[r2SCAN+rVV10] C2H2 adsorbed on fluorinated α-Al2O3(0001), with 15.3 bridging F per nm², coverage 0.73 per nm², intact: smallest interatomic distance between non-bonded adsorbate C and surface Al atoms = 3.73 Å, maximum change in C–H bond length upon adsorption = 0.001 Å, largest change in C–C bond distance upon adsorption = 0.000 Å